{"formula": "hexagonal intermetallic ZrTi2 (0001)", "sg": "P6/mmm, No. 191", "xc": "DFT (r2SCAN)", "γ_surf [J/m2]": 1.97}
{"formula": "MnBe15Sn16P32", "sg": "P-4", "case": "(211) surface", "xc": "DFT (r2SCAN)", "remark": "may be polar", "γ_surf [J/m2]": 1.03}